| crystal | space group | case | functional | remark | result | experiment |
|---|---|---|---|---|---|---|
| I2Br | C2 | +1% uniaxial strain along [010] | rVV10 | - | atomic volume 39 Å3/atom | - |
| PbMg4Te3Se2 | C2/m | - | DFT-PBEsol | - | polycrystalline shear modulus in the Voigt-Reuss-Hill approximation 30.84 GPa; Young's modulus (Voigt–Reuss–Hill average) 77.37 GPa; largest normal-mode wavenumber at the simulation cell's Brillouin-zone center 244.2 cm-1; Poisson's ratio ν$_H$ in the Hill approximation 0.255; polycrystalline longitudinal sound velocity 4.090 km/s; transverse acoustic velocity v$_T$ in polycrystalline form 2.346 km/s | - |
| BaZnTiSe$_4$ | P4/nbm, no. 125 | - | DFT-PBEsol | - | static dielectric constant 9 | - |
| PtPdCuSn | I$\bar{4}$m2, no. 119 | - | DFT-r2SCAN | without LO-TO splitting | ω$_{max}$(Γ) 185 cm-1 | - |
| ordered Cd<sub>0.25</sub>Zn<sub>0.75</sub>Se<sub>0.25</sub>Te<sub>0.25</sub>S<sub>0.5</sub> | Amm2, #38 | - | Stillinger-Weber (force field) | - | atomic volume 24 Å3/atom | - |
| M-yttrium tantalate | - | - | DFT-r2SCAN | - | static dielectric constant 19 | - |
| alpha-lead(II) oxide | P4/nmm, no. 129 | +1.6% uniaxial strain along [100] | r2SCAN+SOC | - | calculated E$_{gap}$ 1.5 eV | unstrained PbO (litharge (α, tetragonal), P4/nmm): band gap = 1.9 eV |
| TiRh$_3$ | Pm$\bar{3}$m, no. 221 | +3% uniaxial strain along [111], other dimensions held | DFT-r2SCAN | without LO-TO splitting | ω$_{max}$(Γ) 222 cm-1 | - |
| InAl4N3As2 | I-4m2 | - | DFT-PBEsol | - | calculated E$_{gap}$ 0.0 eV | - |
| CuAg | P6/mmm, no. 191 | - | DFT-HSE06 | without LO-TO splitting | ω$_{max}$(Γ) 230 cm-1 | - |
| BaAg$_2$PtAu | I4mm, no. 107 | - | MACE-MPA-0 (machine-learned potential) | - | lowest optical phonon frequency at Γ (imaginary shown as negative) 51.13 cm-1 | - |
| Sr2GeO4 | I4/mmm | -1% biaxial strain in the (001) plane | DFT-r2SCAN | - | static dielectric constant 14 | - |
| BaSrCdF$_6$ | Imm2, no. 44 | - | DFT-HSE06 | - | formation enthalpy -3.4 eV atom⁻¹ | - |
| SrGa$_2$B$_2$N | I4/mmm, no. 139 | - | TM | - | formation enthalpy -0.4 eV atom⁻¹ | - |
| O1-NiO2 | P-3m1 | +0.75% uniaxial strain along [1-100] | PET-MAD-S 1.6+D3(BJ) (machine-learned potential) | - | atomic volume 10 Å3/atom | - |
| AgBiF4 | I41/amd | - | r2SCAN+D4 | without LO-TO splitting | ω$_{max}$(Γ) 422 cm-1 | - |
| SnGeS4 | I-4 | +3% biaxial strain in the (100) plane | PET-OMAD-S (machine-learned potential) | without LO-TO splitting | ω$_{max}$(Γ) 378 cm-1 | - |
| Nb$_3$VP$_4$ | P3m1, no. 156 | - | DFT-PBEsol | - | density of states within about 0.2 eV of the Fermi energy 0.606 states/eV per atom; polycrystalline shear modulus in the Voigt-Reuss-Hill approximation 95.56 GPa; Young's modulus (Voigt–Reuss–Hill average) 244.7 GPa; elastic constant C$_{11}$ 267.8 GPa; elastic constant C$_{12}$ 111.3 GPa; elastic constant C$_{13}$ 161.6 GPa | - |
| PdTe$_5$ | P2/m, no. 10 | - | r2SCAN+SOC | - | density of states within about 0.2 eV of the Fermi energy 0.381 states/eV per atom | - |
| half-Heusler titanium cobalt antimonide | - | - | DFT (LDA) | - | average electron effective mass 2.09 m_0 | - |
| Mg2HgZn5S8 | P3m1 | - | PET-OMat-S+D3(BJ) (machine-learned potential) | without LO-TO splitting | ω$_{max}$(Γ) 400 cm-1 | - |
| Ni$_3$SnN | Pm$\bar{3}$m, no. 221 | +1.5% biaxial strain in the (111) plane | BLYP | - | calculated E$_{gap}$ 0.0 eV | - |
| ZrAuCuSn | Pmmm | - | PET-OMat-S (machine-learned potential) | - | incompressibility 102 GPa | - |
| tetragonal rutile tin dioxide | - | -3% uniaxial strain along [001] | rigid-ion Morse (force field) | without LO-TO splitting | ω$_{max}$(Γ) 865 cm-1 | unstrained SnO2 (rutile, P42/mnm): highest zone-centre phonon = 782 cm⁻¹ (single crystal, B2g) |